Calculated properties

DFT-PBEsol gives WTaIr2Co4 (Amm2) a crystal density of 16.28 g/cm3, a mean NN distance of 2.542 angstrom, a lattice parameter a of 4.174 angstrom, a cell length b of 5.289 angstrom, a c of 9.100 angstrom and an average Ta-site bond length (12 nearest neighbors) of 2.625 angstrom.
Experiment gives CuTi (amorphous) a density of 6.25 g/cm³. DFT-PBE predicts that CsCl-type CuTi (initial space group P4/mmm) has a crystal density of 6.295 g/cm3, a mean NN distance of 2.673 angstrom, a lattice parameter a of 3.086 angstrom and a minimum distance from Cu to any other atom of 2.673 angstrom.